PtCu2Au5 [P4/mmm], (113) surface by DFT (r2SCAN) → work function 5.10 eV
ZnGa2SnAs4 [I-4] by r2SCAN+rVV10 → volume 23.7 Å³ per atom